Calculated properties

* H-terminated Si(001)-(2×1) except at the reaction site, reaction Si2Cl6(g) → SiCl3* + SiCl3* (dissociative adsorption) at the two atoms of one dimer (bare Si and bare Si), 2.36 nm² slab cell: r2SCAN+rVV10 length of the new Si-Si bond in the product (shorter of two) 2.34 Å, length of the new Si-Si bond in the product (longer of two) 2.34 Å